Nb (Im-3m), free-standing 0.49 nm diameter [111] nanowire, 3 atoms per repeat
functional: PBEsol on rescaled r²SCAN geometries
remark: functionals differ widely on its moments
N(E_F): 2.00 states/(eV atom)

bare Cu(111) slab, reaction AcOH → C2H3O2* + H* (by C-H scission; AcOH = acetic acid), 0.88 nm² of surface per supercell
functional: rev-vdW-DF2//r²SCAN+rVV10
remark: r2SCAN+rVV10 missed its lab check on barriers
transition-state energy relative to the adsorbed state: 1.38 eV
ΔE‡ relative to the separated reactants: 0.91 eV

α-cristobalite SiO2(101) with a single-silanol density of 4.9 nm⁻², band of the rock of CH3 bonded to C (mixed with the bend of CH bonded to two C and Hf; the higher in wavenumber of 2 such; 3 modes per cell) at the reacting site after the step O-H* + Hf(MeCp)2Me(OMe) → O-Hf(MeCp)2(OMe)* + CH4, computational cell 1.6 nm² in area
functional: DFT-PBEsol
remark: such values missed their lab check in r2SCAN+rVV10; the product may have lower forms
intensity-weighted average harmonic wavenumber: 1007 cm-1

bare W(110) slab, reaction Ta(NMe2)5 → Ta(NMe2)4* + NMe2* (Ta(NMe2)5 = pentakis(dimethylamido)tantalum) at a full inhibitor layer of bis(dimethylamino)dimethylsilane (bound by SiMe2(NMe2)2 → SiC4H12N* + C2H6N*; 1.3 per nm²), less one molecule per cell,, 1.48 nm² supercell, gas pressure 10 Pa
functional: transition-state theory on r²SCAN+rVV10
remark: not checked against measurements; with estimated vibrations
Arrhenius activation energy of the reaction from the adsorbed state at 250 °C: 0.69 eV
log10 of the first-order pre-exponential factor for reaction of the adsorbed species in s⁻¹ at 250 °C: 9.6
lg(k/s⁻¹) for the reaction starting from the adsorbed state, 250 °C: 2.9
log10 k_r (reverse reaction, k_r in s⁻¹) at 250 °C: -3.9
log10 of the reactive sticking coefficient at 250 °C: -5.9

substitutional S on Al sites at the θ-CuAl2 (112)[1-10] symmetric tilt boundary, segregant areal density 1.21 nm^-2
functional: DFT-r2SCAN
remark: may include another fault beside the boundary; a lower structure may exist
minimum S-Al distance: 2.25 Å
minimum S-Cu distance: 2.45 Å
solute-induced expansion normal to the boundary (relative to the clean boundary): 0.03 Å

cobalt on the Ni sublattice at the Σ3 (112)[1-10] symmetric tilt grain boundary in NiAl with the CsCl structure, segregant areal density 2.49 nm^-2
functional: DFT-PBEsol
remark: the solute's site lies off the boundary plane; the functionals differ on the solute's moment
magnetic moment of the Co solute: 0.00 Bohr magnetons

non-crystalline In-Ga oxide of metal composition In:Ga = 1:1, In atom (neighbours O at 2.04, 2.05, 2.11 and 2.14 Å; nearest metal Ga at 3.35 Å; 4.82 Å from the defect) at an O vacancy (charge +1; the missing O was bonded to 3 Ga; nearest metals Ga at 1.9 Å, Ga at 2.1 Å, Ga at 2.3 Å, Ga at 3.3 Å and In at 3.4 Å)
functional: DFT-r2SCAN
remark: a learned potential made the glass; the structure isn't a minimum in HSE06; it may ionize in a larger cell; this form is never the stable one in HSE06
s-projected atomic spin population (PAW sphere): 0.005 electrons
n_p↑ − n_p↓ within the atomic PAW sphere: 0.002 electrons
d spin density integrated over the atom's PAW sphere: 0.001 electrons

N in place of one Ir atom 2.3 Å below the Al/Ir-terminated IrAl(110) surface, N relaxes off the site
functional: RPBE on rescaled rev-vdW-DF2 geometries
remark: the same calculation in rev-vdW-DF2 missed its lab check on pure metals
formation energy of substitutional N at the Ir site relative to NH3(g) − 3/2 H2(g) and Ir(s): 3.77 eV
segregation energy relative to the equivalent site 4.4 Å below the surface (negative if this site is favored): -0.38 eV

Co(CH2CCH2)(CO)3* dissociation into Co(CO)3* and CH2CCH2* on Co(0001)
functional: harmonic transition-state theory on optB88-vdW//rev-vdW-DF2
remark: the same calculation in rev-vdW-DF2 missed its lab check on barriers; a ligand is bound by another atom than usual; the program warned about an electronic state
log₁₀(k_−1/s⁻¹), reverse step, per site with θ = 1 for each reacting adsorbate, T = 300 °C: 8.8

added Na atom in a-Ta75Si25, atom relaxed after insertion at the largest voids, unweighted mean over sites
functional: RPBE on r²SCAN geometries
remark: not checked against measurements; a learned potential made the glass
solution energy relative to bulk Na: 4.11 eV

amorphous Al2O3 with 7.2 OH per nm², Br atom (bonded to Ti; accepting an H bond from O; one of 2 alike) of intact adsorbed TiBr4, coverage 0.90 per nm²
functional: r²SCAN on r²SCAN+rVV10 geometries
remark: one small patch, and a learned potential made the glass; the surface is metastable, as it has a lower form; partly dissociated, with a bond stretched by over 18%; a bond of the surface opens
Bader charge on Br in the ground state: -0.51 e
final-state Bader charge of Br, including the core-hole charge: 0.10 e
Bader electrons gained by the adsorbate upon core-hole creation (overestimates the charge transfer): 0.22
spread of the Br 3d5/2 initial-state shifts across like atoms (highest minus lowest): 0.07 eV

third transition state in the aqueous cleavage of the Si-O bond of Si(OSiH3)2(OH)-OSiH3 (a cluster model of SiO2) by water (helped by H2SO4), 3 further explicit waters, etchant at 1 mol/L, its parts already together, associative path; at this point: Si-O breaks and H transfer
functional: B3LYP-D4/C-PCM
Si(central)–O(leaving) bond length: 1.965 Å
magnitude of the imaginary wavenumber: 485 cm-1